Computed values

near-interface W vacancy in the amorphous HfO2/monolayer WSe2 stack, interface 2, 3.2 Å into the single-layer WSe2, bonded to 6 Se; HSE06+D3(BJ) (remark: one site in one model; the carrier is trapped on other atoms nearby; not converged with the cell's size; a broken-symmetry spin state; this method missed its lab check); ε(-2/-3) − E_VBM (monolayer WSe2): 1.09 eV; (-2/-3) defect level below EC of 1L WSe2: 0.66 eV; (-2/-3) charge transition level above the a-HfO2 VBM: 3.38 eV; EC − Et (-2/-3, a-HfO2): 2.17 eV